Simulation summary

LDA on r²SCAN+rVV10 geometries run on shorted metal-ferroelectric-metal structure of Pca2_1 Hf0.5Zr0.5O2(111) with Ru(0001) as top and bottom electrodes, 6 cation planes thick, ordered alloy, hcp Ru strained to fit the film, abrupt single-domain model, polarization counted from cubic fluorite, with 1/2 F added for each outermost cation at its top interface (remark: not checked against measurements; such voltages were far off in lab checks, mostly with the wrong sign) finished: built-in bias from the top-minus-bottom electron barrier difference at zero electric displacement = -0.02 V
TASK on r²SCAN+rVV10 geometries run on shorted metal-ferroelectric-metal structure of Pca2_1 Hf0.5Zr0.5O2(001) with W(110) as top and bottom electrodes, 8 cation planes thick, ordered alloy, bcc W strained to fit the film, abrupt single-domain model, polarization counted from cubic fluorite, with 1/2 F added for each outermost cation at its top interface (remark: not checked against measurements; such voltages were far off in lab checks, mostly with the wrong sign) finished: built-in bias from the top-minus-bottom electron barrier difference at zero electric displacement = -0.08 V
TASK on r²SCAN+rVV10 geometries run on a shorted capacitor of polar (Pca21) Hf0.5Zr0.5O2 (001) between Mo(110) electrodes, 8 cation planes thick, ordered alloy, bcc Mo strained to fit the film, abrupt single-domain model, polarization counted from cubic fluorite, with 1 O removed for each outermost cation at its top interface (remark: not checked against measurements; such voltages were far off in lab checks, mostly with the wrong sign) finished: built-in bias from the top-minus-bottom electron barrier difference at zero electric displacement = -0.78 V
PBEsol on r²SCAN+rVV10 geometries run on a shorted capacitor of tetragonal (P4mm) PbTiO3 (001) between Pt(001) electrodes, 17 cation planes thick, ending in PbO, fcc Pt strained to fit the film, abrupt single-domain model, with Sr in place of all the outermost cations at its top interface (remark: not checked against measurements; carriers spilled into the film in r2SCAN+rVV10, so barriers and fields reflect a pinned band edge, not the interface; such voltages were far off in lab checks, mostly with the wrong sign) finished: built-in bias from the top-minus-bottom electron barrier difference at zero electric displacement = -0.44 V